DFT results

Task: estimate the PBEsol+DMFT at 600 K, paramagnetic result for La2TiO4 (I4/mmm) (double counting: following, kelvin: 600).
Answer: PM-state E_gap (DMFT) 0.0 eV, mass renormalisation factor within DMFT 1.7, Sommerfeld parameter γ per f.u. in dynamical mean-field theory (DMFT) 21.9 mJ/(mol K²), largest persistent on-site moment along one axis in the paramagnetic DMFT solution 0.5 μ_B and largest equal-time local moment ⟨m_z²⟩^(1/2) from dynamical mean-field theory (DMFT) 1.40 μ_B

Q: What does PBEsol+DMFT at 600 K, paramagnetic give for tetragonal Mn2TlAsTe (I4mm) (double counting: following, kelvin: 600)?
A: The PM-state E_gap (DMFT) is 0.8 eV, the largest persistent on-site moment along one axis in the paramagnetic DMFT solution is 4.6 μ_B and the largest equal-time local moment ⟨m_z²⟩^(1/2) from dynamical mean-field theory (DMFT) is 4.65 μ_B.